Simulation summary

SrCaGe2Se4 [P2/m]; DFT-HSE06; computed lowest direct band-gap energy E_dir: 1.977 eV
Be2Zn2TeSe3 [Pm], -2% biaxial strain in the (100) plane; DFT (LDA); computed lowest direct band-gap energy E_dir: 1.252 eV
GaInZn4O7 [No. 194], (0001)-plane biaxial strain: +2.4%; r2SCAN+D3(BJ); computed lowest direct band-gap energy E_dir: 1.515 eV
CdCu2SiSeTe3 [No. 8], -3% axial strain in the [100] direction; TASK; computed lowest direct band-gap energy E_dir: 1.236 eV
InK2TlCl4 [No. 10]; TASK; computed lowest direct band-gap energy E_dir: 5.251 eV
KAgF2 [P63/mmc], -3% biaxial strain in the (11-20) plane; DFT-HSE06; computed lowest direct band-gap energy E_dir: 4.018 eV
tin dioxide [No. 61]; HISS; computed lowest direct band-gap energy E_dir: 4.196 eV [experimental value: SnO2 (P42/mnm): band gap = 3.6 eV (bulk)]
InAlPAs [P3m1], +4.5% shear strain between [1-100] and [0001]; LDA+SOC; computed lowest direct band-gap energy E_dir: 0.565 eV